Q: What does PBE+D3(BJ) give for the point defect Cl_Se (next to 3 Nb) in NbWSe2Te2 (P3m1) (1 in 8)?
A: The density of states within about 0.4 eV of the Fermi energy is 0.346 states/eV per atom.

Task: estimate the DFT (PBEsol) result for the point defect O_C in Hf5ZrCN5 (P1) (1 in 4).
Answer: density of states within about 0.4 eV of the Fermi energy 0.289 states/eV per atom

Q: What does DFT (PBEsol) give for Ga3In2Sb5 (R3m) (remark: doubtful)?
A: The density of states within about 0.4 eV of the Fermi energy is 0.046 states/eV per atom.

Task: estimate the DFT (PBEsol) result for β-titanium(III) chloride (remark: doubtful).
Answer: density of states within about 0.4 eV of the Fermi energy 0.482 states/eV per atom

Task: estimate the DFT (PBEsol) result for HfZrFe4 (P-6m2).
Answer: density of states within about 0.4 eV of the Fermi energy 0.990 states/eV per atom, spin polarization near EF -8.05 % and highest spin moment of any atom 1.681 Bohr magnetons

Task: estimate the DFT (PBEsol) result for the neutral point defect V_Au in L12 PtAu3 (32-atom cell).
Answer: density of states within about 0.4 eV of the Fermi energy 0.486 states/eV per atom

Task: estimate the DFT (LDA) result for the point defect N_C (site 4 of 4) in VSi3C4 (P3m1) (1 in 16).
Answer: density of states within about 0.4 eV of the Fermi energy 0.271 states/eV per atom, net magnetic moment of the simulation cell (spin only) 0.000 Bohr magnetons and highest spin moment of any atom 0.000 Bohr magnetons

Task: estimate the rev-vdW-DF2 result for the point defect Ta_W in WTiSiGe (Pmm2) (1 in 8).
Answer: density of states within about 0.4 eV of the Fermi energy 0.489 states/eV per atom

Q: What does DFT (r2SCAN) give for In substituting for Cd in LiCd (R-3m) (25% In)?
A: The density of states within about 0.4 eV of the Fermi energy is 0.329 states/eV per atom.

Task: estimate the DFT (r2SCAN) result for Ta6CN2 (P-31m).
Answer: density of states within about 0.4 eV of the Fermi energy 0.304 states/eV per atom

Task: estimate the DFT (PBEsol) result for the neutral point defect V_Sb in hexagonal nickel monoantimonide (48-atom cell).
Answer: density of states within about 0.4 eV of the Fermi energy 0.636 states/eV per atom

Task: estimate the DFT (PBEsol) result for the point defect Ge_Al (next to 1 Cu and 6 Pt) in Pt3CuAl4 (R3) (1 in 16).
Answer: density of states within about 0.4 eV of the Fermi energy 0.244 states/eV per atom

Task: estimate the PBE+D3(BJ) result for Pt3S2Se4 (P-3m1).
Answer: density of states within about 0.4 eV of the Fermi energy 0.221 states/eV per atom

Task: estimate the DFT (r2SCAN) result for Sn substituting for Nb in Ta2NbC3 (P-3m1) (1 in 4).
Answer: density of states within about 0.4 eV of the Fermi energy 0.321 states/eV per atom

Q: What does DFT (r2SCAN) give for the point defect P_N in TiTaCN (R3m) (14.3% P)?
A: The density of states within about 0.4 eV of the Fermi energy is 0.330 states/eV per atom.

Q: What does rev-vdW-DF2 give for the point defect Bi_Se (site 3 of 3) in Nb2Se3Te (P3m1) (8.33% Bi) (remark: doubtful: the average over energy may be far from the value at the Fermi level itself, and can even change the other way)?
A: The density of states within about 0.4 eV of the Fermi energy is 0.703 states/eV per atom.